First-principles data

- rhombohedral Ni3C, Cl atom occupying a C lattice site, site fraction 1/8: hybrid DFT (HSE06) (remark: doubtful: it includes the strain energy of another functional's geometry) substitution energy E_sub 2.13 eV
- LaRhAgGa2 in Cmme, orthorhombic, Li atom occupying an Ag lattice site, site fraction 1/6: AM05 (remark: doubtful: it includes the strain energy of another functional's geometry) substitution energy E_sub 0.11 eV
- NiAu5In4 in P-1, triclinic, Ag atom occupying an In lattice site (next to 4 Au and 2 Ni), site fraction 1/12: SOGGA (remark: doubtful: it includes the strain energy of another functional's geometry) substitution energy E_sub 1.05 eV
- Mg2InCr3S8 in R-3m, rhombohedral, P atom occupying a S lattice site (next to 3 Cr and 1 Mg), site fraction 1/16: TM (remark: not the ground state; doubtful: it includes the strain energy of another functional's geometry) substitution energy E_sub 2.39 eV
- CaAu10Ag2 in P-1, Zn substituting for Ag, 1 in 4: r²SCAN+SOC (remark: doubtful: it includes the strain energy of another functional's geometry) substitution energy E_sub -0.66 eV
- SrFe2OSe2 in Pmmn, Ca substituting for Sr, 1 in 4: DFT (PBEsol) (remark: not the ground state) substitution energy E_sub 0.07 eV
- Zn3STe2 in C222, orthorhombic, Al atom occupying a Zn lattice site (next to 4 Te), site fraction 1/12: BEEF-vdW (remark: doubtful: it includes the strain energy of another functional's geometry) substitution energy E_sub 0.82 eV
- Au3In3BiSb2 in P3m1, trigonal, Hg atom occupying an Au lattice site (next to 4 In and 4 Sb), site fraction 1/12: DFT (PBEsol) (remark: doubtful) substitution energy E_sub 0.74 eV
- Ru3PtGa4 in R-3m, rhombohedral, Si atom occupying a Ga lattice site (14-fold site), site fraction 1/16: MACE-MPA-0 (machine-learned potential) substitution energy E_sub -0.40 eV
- Mg3HgZn2S6 in Cm, monoclinic, Au atom occupying a Mg lattice site (site 2 of 3), site fraction 1/9: DFT (PBEsol) substitution energy E_sub 4.08 eV
- K4Cu2SbBi in Amm2, Si substituting for Sb, 1 in 4: r²SCAN+rVV10 (remark: doubtful: it includes the strain energy of another functional's geometry) substitution energy E_sub 2.04 eV
- Fe3Co3PdNi9 in Pm, Au substituting for Co (next to 1 Co, 2 Fe, 7 Ni and 2 Pd), 1 in 6: r²SCAN+rVV10 (remark: doubtful: it includes the strain energy of another functional's geometry) substitution energy E_sub 0.47 eV
- anti-ReO3 Cu3N, Cl atom occupying a N lattice site, site fraction 1/8: r²SCAN+rVV10 substitution energy E_sub 0.15 eV
- L12 Pt3Ag in Pm-3m, Au substituting for Pt, 1 in 24: r²SCAN+SOC (remark: doubtful: it includes the strain energy of another functional's geometry) substitution energy E_sub 0.11 eV
- ordered Ga0.75Al0.25As in R3m, rhombohedral, Si atom occupying an Al lattice site (site 2 of 2), site fraction 1/6: DFT (PBEsol) (remark: doubtful: it relaxed to a cell whose proportions differ from the given one's by over 8%) substitution energy E_sub 1.59 eV
- TaMo3Se7Te in P3m1, P substituting for Te, 1 in 4: MACE-MPA-0 (machine-learned potential) (remark: doubtful: it includes the strain energy of another functional's geometry) substitution energy E_sub 0.23 eV
- γ-TiAl, Fe atom occupying an Al lattice site, site fraction 1/16: vdW-DF-cx (remark: doubtful: it includes the strain energy of another functional's geometry) substitution energy E_sub 0.56 eV
- ordered Ga0.875Al0.125Sb in Cm, monoclinic, Sn atom occupying a Ga lattice site (site 5 of 7), site fraction 1/21: DFT (PBEsol) (remark: doubtful) substitution energy E_sub 0.70 eV
- Sr2AgAuO4 in C2/m, monoclinic, Ca atom occupying a Sr lattice site, site fraction 1/6: DFT (r2SCAN) substitution energy E_sub -0.15 eV
- CaPd6As4 in P-6m2, Si substituting for As (9-fold site), 1 in 12: PET-OMAD-S (machine-learned potential) substitution energy E_sub -1.17 eV
- Y3CuSiS7 in P63, hexagonal, As atom occupying a S lattice site (site 2 of 3), site fraction 1/14: MACE-MPA-0+D3(BJ) (machine-learned potential) substitution energy E_sub 2.48 eV
- W in Im-3m, Li substituting for W, 1 in 32: PET-OMAD-S (machine-learned potential) substitution energy E_sub 1.69 eV
- Sc4Si3 in I-43d, cubic, Ge atom occupying a Si lattice site, site fraction 1/12: r²SCAN+SOC substitution energy E_sub -0.36 eV
- ordered In2.5Ga0.5N2As in P1, triclinic, P atom occupying an As lattice site (next to 1 Ga and 3 In), site fraction 1/4: hybrid DFT (HSE06) substitution energy E_sub -0.33 eV
- ordered Si0.5Ge0.1Sn0.4 in C2, monoclinic, Pb atom occupying a Si lattice site (site 5 of 5), site fraction 1/15: PET-OMAD-S (machine-learned potential) substitution energy E_sub 0.44 eV
- kesterite-type Cu2ZnSnSe4, Sc atom occupying a Cu lattice site (site 1 of 2), site fraction 1/10: r²SCAN+rVV10+SOC (remark: doubtful: it includes the strain energy of another functional's geometry) substitution energy E_sub -1.65 eV
- Ca2Pt3CuAl4 in C222, orthorhombic, Cd atom occupying an Al lattice site (site 1 of 3), site fraction 1/12: PET-OMat-S (machine-learned potential) substitution energy E_sub 1.21 eV
- YCu4Ga6 in P-6m2, hexagonal, Al atom occupying a Ga lattice site (12-fold site), site fraction 1/18: hybrid DFT (HSE06) substitution energy E_sub -0.11 eV
- Y5As3 in P-31m, trigonal, Pb atom occupying an As lattice site, site fraction 1/18: DFT (r2SCAN) substitution energy E_sub 1.78 eV
- HfZr2MoC4 in R3m, rhombohedral, Ta atom occupying a Mo lattice site, site fraction 1/4: DFT (PBEsol) substitution energy E_sub -1.53 eV
- TiW7 in P-4m2, tetragonal, Ag atom occupying a Ti lattice site, site fraction 1/4: DFT (r2SCAN) substitution energy E_sub 3.02 eV
- MgZn2Te3 in P21, monoclinic, Cd atom occupying a Zn lattice site (site 1 of 2), site fraction 1/8: DFT-LDA (remark: doubtful: it includes the strain energy of another functional's geometry) substitution energy E_sub 0.13 eV